First-principles data

6H-perovskite Ba3CoO9Sb2, bands: r2scan, kelvin: 600 by r²SCAN+DMFT on the frontier bands at 600 K -> instantaneous local magnetic moment along one axis from DMFT on the frontier bands 3 Bohr magnetons